| formula | symmetry | functional | result |
|---|---|---|---|
| CuPtS2 | P2/m | r2SCAN | ρ 7.58 g/cm3; E_coh 4.23 eV atom⁻¹; Fermi-level density of states 0.291 per eV per atom |
| Ta11ReGe24 | C222 | r2SCAN | ρ 11.36 g/cm3; signed distance to the hull of all other phases (positive above) 60 meV/atom; E_coh 5.38 eV atom⁻¹; Fermi-level density of states 0.31 per eV per atom |
| KBa3TaO6 | R-3c | r2SCAN | ρ 6.32 g/cm3; signed distance to the hull of all other phases (positive above) -37 meV/atom; E_coh 5.84 eV atom⁻¹ |
| Hf2SbN | P63/mmc | r2SCAN | ρ 12.16 g/cm3; signed distance to the hull of all other phases (positive above) 197 meV/atom; E_coh 6.09 eV atom⁻¹; Fermi-level density of states 0.40 per eV per atom |